First-principles data

With PBE+D3(BJ), we obtain for CuSnO2 [P4mm] (on the lattice of CdSnO2) a D(E) averaged from about 0.2 eV below to about 0.2 eV above EF of 0.531 states/eV per atom and a mean Fermi velocity ⟨vF⟩ of 2.691 10⁵ m/s.

With PBEsol, we obtain for tantalum niobium oxide (TaNbO5) [Pmn2_1, no. 31] (-1.5% biaxial strain in the (001) plane) a lattice parameter a of 3.776 Å, a unit-cell edge length b of 3.842 Å, a lattice constant c of 13.12 Å, a theoretical density of 6.173 g/cm^3, an average nearest-neighbor distance of 1.893 Å and a minimum first-shell distance around O of 1.825 Å.

Calculations on TiCrCSi [R3m] (-1.5% uniaxial strain along [0001]) with r²SCAN yield a lattice parameter a of 2.978 Å, a lattice constant c of 18.45 Å, a theoretical density of 4.922 g/cm^3, an average nearest-neighbor distance of 2.144 Å, a minimum first-shell distance around Si of 2.536 Å and a distance from Si to its farthest first-shell neighbor of 2.978 Å.

Calculations on ceria (CeO2) [Fm-3m] (+3% shear strain between [110] and [001]) with PBE yield an average nearest-neighbor distance of 2.335 Å, a minimum first-shell distance around Ce of 2.335 Å and a distance from Ce to its farthest first-shell neighbor of 2.397 Å.